AuBTe2 (space group Ibam); r²SCAN+D4; enthalpy of formation 0.12 eV atom⁻¹
Zn3Se2Br2 (space group P-4m2); r²SCAN+rVV10; conduction-band density of states effective mass 0.21 m_0; effective electron mass mn* in the direction of lowest mass 0.20 m_0; heaviest principal electron mass 0.24 m_0; splitting between the lowest and next conduction bands at the conduction band minimum 1.42 eV; m*_DOS,h 2.52 m_0; effective hole mass mh* along the direction of smallest mass 0.72 m_0
SrPbI4 (space group Pmc21); r²SCAN+rVV10; lowest optical phonon frequency 26 1/cm; phonon ω_max 149 1/cm
ReSi2CN3 (space group R3m); r²SCAN+rVV10; ρ 6.79 g/cc; energy relative to the most stable decomposition products 187 meV/atom; cohesive energy (E_coh) 6.41 eV atom⁻¹
PbCdF4 (space group P4/mmm); r2SCAN; total magnetic moment per atom 0.00 μB per atom
Ta2AlC MAX phase (space group P63/mmc); r2SCAN; plasma energy ħω_p (r2SCAN) 5.02 eV; r2SCAN resistivity of a square wire of width 8 nm at 300 K 18.1 micro-ohm cm; r2SCAN electron-phonon resistivity at 77 K in the Ziman approximation 1.74 micro-ohm cm; temperature coefficient of the phonon-limited resistivity at 300 K in r2SCAN 0.41 % per K; Drude relaxation time at 300 K (r2SCAN) 14.6 fs; resistivity anisotropy ρ_max/ρ_min 5.46
AlRhO3 (space group R3c); r2SCAN; enthalpy of formation -2.08 eV atom⁻¹
Mg2Al2Se5 (space group P-3m1); HSE06; calculated minimum vertical gap between the valence and conduction bands 2.12 eV; ρ 3.76 g/cc; energy relative to the most stable decomposition products 25 meV/atom
KRh2P2 (space group I4/mmm); r2SCAN; intrinsic resistivity at 300 K 19.9 micro-ohm cm
LiZn2 (space group I41/amd); r2SCAN; total magnetic moment per atom 0.00 μB per atom
K2MgGeSe4 (space group I-42m); G0W0 from r²SCAN; G0W0-corrected r2SCAN minimum direct band gap 3.70 eV; smallest vertical gap minus band gap by single-shot GW on r2SCAN orbitals 0.04 eV
chalcopyrite cadmium germanium phosphide (space group I-42d); r²SCAN+rVV10; calculated Kane energy at the minimum direct band gap 4.44 eV